DFT results

| compound | space group | theory | volume per atom [Å^3/atom] |
|---|---|---|---|
| Y3ZrN4 | #166 | r²SCAN+rVV10 | 14 |
| Sr4Cu2O7 | #14 | r²SCAN+rVV10 | 14 |